SevenNet-0 (machine-learned potential) run on YIn2AlN4 (Cmmm) finished: bulk elastic modulus = 189 GPa